Task: estimate the HSE06 hybrid DFT result for Li2ScAlS4 in Imma.
Answer: computed smallest direct gap 2.75 eV and computed E<sub>gap</sub> with SO coupling 2.74 eV

Task: estimate the r2SCAN meta-GGA result for Cu2TiSn in P4/mmm.
Answer: mean atomic volume 15.4 A^3/atom

Task: estimate the r2SCAN+rVV10 shifted to the HSE06 gap result for Na<sub>2</sub>Pb<sub>3</sub>PuS<sub>6</sub> in C2/m.
Answer: long-wavelength refractive index 2.82, high-frequency dielectric constant 7.94, refractive index n (λ = 589 nm) 3.01, long-wavelength Δn 0.186, double refraction for 589 nm light 0.208 and absorption threshold for vertical transitions at α = 1 μm⁻¹ 1.45 eV

Task: estimate the r2SCAN meta-GGA result for Sc<sub>2</sub>HfRu<sub>3</sub>Si<sub>3</sub> in Amm2.
Answer: main component V<sub>zz</sub> of the EFG tensor at Sc -0.99 ×10²¹ V/m², η of the EFG at Sc 0.90, magnitude of the Sc quadrupole coupling constant 5.28 MHz, Sc NQR frequency ν<sub>NQR</sub> (highest line) 1.03 MHz, main component V<sub>zz</sub> of the EFG tensor at Hf -4.47 ×10²¹ V/m² and η of the EFG at Hf 0.74

Task: estimate the r2SCAN+rVV10 result for AgBiGeTe<sub>3</sub> in P2<sub>1</sub>/m.
Answer: Ge 4s electron count per atom (filled states) 1.8, occupied Ge 4s band centre relative to E<sub>F</sub> -7.40 eV, Ge 4p electron count per atom (filled states) 2.2, Te 5s electron count per atom (filled states) 1.8, occupied Te 5s band centre relative to E<sub>F</sub> -11.18 eV and Te 5p electron count per atom (filled states) 4.3

Q: What does r2SCAN meta-GGA give for Ta<sub>2</sub>MoAu in P4/mmm?
A: The Ta 5d projected DOS at the Fermi level (states/eV per Ta atom) is 0.90, the Mo 4d projected DOS at the Fermi level (states/eV per Mo atom) is 0.33 and the Au 5d projected DOS at the Fermi level (states/eV per Au atom) is 0.20.

Q: What does r2SCAN+rVV10 give for C3H2AgN3O3 in P2_1/c, #14?
A: The bulk modulus is 35 GPa.

Q: What does r2SCAN+U give for Rb3UI2Br6 in C2/m?
A: The valence band effective density of states N<sub>v</sub> at 300 K is 3.4e+20 per cm³, the separation of the two highest valence bands in the VBM spin channel is 0.01 eV and the energy separation between the spin-up and spin-down valence-band maxima is 0.01 eV.